Simulation summary

According to DFT-PBE, a (100) slab of lautite (CuAsS) (space group Pnma) (d$_{slab}$ = 5.7 Å) has a VBM depth below vacuum of 4.47 eV.